the Li-Ti-Al compound Li4TiAl2 [I4/mmm] was studied in DFT-PBEsol, where its logarithmic average phonon frequency ω_log equals 22.8 meV and its product λ⟨ω²⟩ of EPC constant and mean square phonon frequency equals 253 meV².
La4N3 [Pm-3m] was studied in DFT-PBEsol, where its logarithmic average phonon frequency ω_log equals 18.3 meV, its London penetration depth λ_L in the clean limit equals 63 nm, its intrinsic coherence length ξ_0 equals 170 nm, its relative width of the superconducting gap distribution on the Fermi surface equals 98 % and its product λ⟨ω²⟩ of EPC constant and mean square phonon frequency equals 313 meV².
Within DFT-PBEsol, the Zr-Tc-Ag compound Zr2TcAg [P4/mmm] is found to have a logarithmic average phonon frequency ω_log of 13.5 meV, a London penetration depth λ_L in the clean limit of 52 nm, an intrinsic coherence length ξ_0 of 131 nm, a relative width of the superconducting gap distribution on the Fermi surface of 40 % and a product λ⟨ω²⟩ of EPC constant and mean square phonon frequency of 170 meV².
scandium aluminum silicide (ScAlSi) [Cmcm] was studied in DFT-PBEsol, where its logarithmic average phonon frequency ω_log equals 26.7 meV and its product λ⟨ω²⟩ of EPC constant and mean square phonon frequency equals 245 meV².